We ran r²SCAN on hexagonal Co₆Si₂B [P-62m] and found that its ΔE = E(FM) − E(lowest order, noncollinear included) is 7 meV per magnetic atom. When orthorhombic Pt₅Mn [Cmmm] is calculated with r²SCAN, the ΔE = E(FM) − E(lowest order, noncollinear included) is 10 meV per magnetic atom.